[transition-state theory on RPBE with r2SCAN+rVV10's prefactor] Cl adatom on Au(100) (remark: the same calculation in r2SCAN+rVV10 missed its lab check on barriers; only a scale, as the barrier is under 3 kT): hopping rate per path in the easiest direction at 400 °C = 2.1e+11 s⁻¹
[transition-state theory on PBEsol with r2SCAN+rVV10's prefactor] isolated Co(ads) on biaxially strained Cu(111) (ε = −3%, compressive) (remark: not checked against measurements; only a scale, as the barrier is under 3 kT): hopping rate per path in the easiest direction at 25 °C = 9.5e+11 s⁻¹, hopping rate per path in the easiest direction at 100 °C = 1.1e+12 s⁻¹, hopping rate per path in the easiest direction at 250 °C = 1.3e+12 s⁻¹, hopping rate per path in the easiest direction at 400 °C = 1.5e+12 s⁻¹
[transition-state theory on RPBE with r2SCAN+rVV10's prefactor] Bi adatom on Nb(110) (remark: the same calculation in r2SCAN+rVV10 missed its lab check on barriers): hopping rate per path in the easiest direction at 25 °C = 1.8e+07 s⁻¹, hopping rate per path in the easiest direction at 100 °C = 1.6e+08 s⁻¹, hopping rate per path in the easiest direction at 250 °C = 2.1e+09 s⁻¹, hopping rate per path in the easiest direction at 400 °C = 8.5e+09 s⁻¹
[transition-state theory on PBEsol with r2SCAN+rVV10's prefactor] Ni₁ on bare wurtzite ZnO(10-10) (remark: the same calculation in r2SCAN+rVV10 missed its lab check on barriers; the adatom is metastable, as it's lower once it enters or rearranges the surface; assumes that the spin changes freely along the path): hopping rate per path in the easiest direction at 25 °C = 4900 s⁻¹, hopping rate per path in the easiest direction at 100 °C = 300000 s⁻¹, hopping rate per path in the easiest direction at 250 °C = 3.4e+07 s⁻¹, hopping rate per path in the easiest direction at 400 °C = 4.6e+08 s⁻¹
[transition-state theory on PBEsol with r2SCAN+rVV10's prefactor] a single Cr adatom on Ag(111) (remark: the same calculation in r2SCAN+rVV10 missed its lab check on barriers; only a scale, as the barrier is under 3 kT): hopping rate per path in the easiest direction at 25 °C = 2.7e+11 s⁻¹, hopping rate per path in the easiest direction at 100 °C = 3.9e+11 s⁻¹, hopping rate per path in the easiest direction at 250 °C = 5.8e+11 s⁻¹, hopping rate per path in the easiest direction at 400 °C = 7.3e+11 s⁻¹
[transition-state theory on RPBE with r2SCAN+rVV10's prefactor] adsorbed Pt monomer on Ru(0001) stretched biaxially by 1.5% (remark: not checked against measurements): hopping rate per path in the easiest direction at 25 °C = 2.1e+07 s⁻¹, hopping rate per path in the easiest direction at 100 °C = 2.1e+08 s⁻¹, hopping rate per path in the easiest direction at 250 °C = 3e+09 s⁻¹, hopping rate per path in the easiest direction at 400 °C = 1.3e+10 s⁻¹
[transition-state theory on rev-vdW-DF2 with r2SCAN+rVV10's prefactor] Ag adatom on monolayer MoS2, biaxial tensile strain ε = 3%, single-adatom limit (remark: the same calculation in r2SCAN+rVV10 missed its lab check on barriers; only a scale, as the barrier is under 3 kT): hopping rate per path in the easiest direction at 25 °C = 1.3e+11 s⁻¹, hopping rate per path in the easiest direction at 100 °C = 2.1e+11 s⁻¹, hopping rate per path in the easiest direction at 250 °C = 3.6e+11 s⁻¹, hopping rate per path in the easiest direction at 400 °C = 4.9e+11 s⁻¹
[transition-state theory on PBEsol with r2SCAN+rVV10's prefactor] a single Co adatom on Al(111) with Mg in a quarter of its top layer (remark: not checked against measurements; the adatom is metastable, as it's lower once it enters or rearranges the surface; functionals disagree on its spin; the added element's arrangement is assumed): hopping rate per path in the easiest direction at 25 °C = 0.00038 s⁻¹, hopping rate per path in the easiest direction at 100 °C = 0.64 s⁻¹, hopping rate per path in the easiest direction at 250 °C = 3100 s⁻¹, hopping rate per path in the easiest direction at 400 °C = 340000 s⁻¹
[transition-state theory on PBEsol] a single Hf adatom on Ti(0001) (remark: the same calculation in r2SCAN+rVV10 missed its lab check on barriers; the program warned about an electronic state; only a scale, as the barrier is under 3 kT): hopping rate per path in the easiest direction at 25 °C = 4e+11 s⁻¹, hopping rate per path in the easiest direction at 100 °C = 5e+11 s⁻¹, hopping rate per path in the easiest direction at 250 °C = 6.4e+11 s⁻¹, hopping rate per path in the easiest direction at 400 °C = 7.4e+11 s⁻¹
[transition-state theory on RPBE with r2SCAN+rVV10's prefactor] Cr adatom on Os(0001) (remark: the same calculation in r2SCAN+rVV10 missed its lab check on barriers; functionals disagree on its spin): hopping rate per path in the easiest direction at 25 °C = 1.8e+08 s⁻¹, hopping rate per path in the easiest direction at 100 °C = 1.3e+09 s⁻¹, hopping rate per path in the easiest direction at 250 °C = 1.1e+10 s⁻¹, hopping rate per path in the easiest direction at 400 °C = 3.9e+10 s⁻¹
[transition-state theory on PBEsol with r2SCAN+rVV10's prefactor] a single Cl adatom on bare rutile TiO2(110) (remark: the same calculation in r2SCAN+rVV10 missed its lab check on barriers; depends on the slab's thickness): hopping rate per path in the easiest direction at 25 °C = 2.6e+06 s⁻¹, hopping rate per path in the easiest direction at 100 °C = 4.5e+07 s⁻¹, hopping rate per path in the easiest direction at 250 °C = 1.2e+09 s⁻¹, hopping rate per path in the easiest direction at 400 °C = 7.2e+09 s⁻¹
[transition-state theory on r2SCAN+rVV10] Ga monomer on monolayer WS2 (remark: this method missed its lab check on barriers): hopping rate per path in the easiest direction at 25 °C = 1.7e+10 s⁻¹, hopping rate per path in the easiest direction at 100 °C = 4.3e+10 s⁻¹